Calculated properties

| crystal | system | theory | remark | interatomic distance d_Mg–C from the defect Mg, averaged over 4 adjacent C atoms [angstrom] |
|---|---|---|---|---|
| 4H-SiC | Mg$_\text{Si}$-As$_\text{Si}$, polytype 4H, defect charge -1, local symmetry C1 | RPBE at r2SCAN's lattice | the structure may be metastable in r2SCAN | 2.078 |